monoclinic HfO$_{2}$ (P2$_{1}$/c), $\mathrm{Si_{Hf}}$-$\mathrm{V_{O}}$ pair, on the O site with 3 Hf neighbours at a mean 2.08 Å, net spin 1 μB at charge +1 and 0 μB at charge 0, in a metastable form at charge 0 / HSE (remark: one charge is never the lowest (negative U); the host also self-traps holes; such values missed their lab check) / emission FWHM at 0 K for hole capture in charge state 0 0.61 eV
rhombohedral perovskite AlLaO3, Bi replacing Al, net spin 1 μB at charge +1 and 0 μB at charge 0 / HSE (remark: one charge is never the lowest (negative U); such values missed their lab check) / PL FWHM (0 K, electron capture, initial charge +1) 0.44 eV / emission FWHM at 0 K for hole capture in charge state 0 0.48 eV